First-principles data

a single bismuth adatom at an A-type step, with its square microfacet, on Zn(0001) was studied in r2SCAN+rVV10, where its dNN(Zn) at the step foot equals 2.76 angstrom, its qB at the foot of the step equals -0.12 e and its magnitude of the Hirshfeld-partitioned spin moment at the step foot equals 0.00 μB.